Computed values

r2SCAN on r2SCAN+rVV10 geometries gives an I atom (bonded to Zn of the surface; accepting an H bond from O; one of 2 alike) of reacted SiH2I2 (split into SiH2 (on O) and 2 × I (on Zn)) on hydroxylated (0001) surface of wurtzite ZnO with 5.6 bridging OH groups per nm² (adsorbate coverage of 0.92 per nm²) (remark: the slab has an unscreened polarization field; other products may be lower) an I Bader charge (ground state) of -0.57 e, a final-state partial charge on I from Bader analysis, including the charge of the core hole of 0.10 e and an adsorbate Bader electron gain in the core-hole state (overstates charge transfer) of 0.29.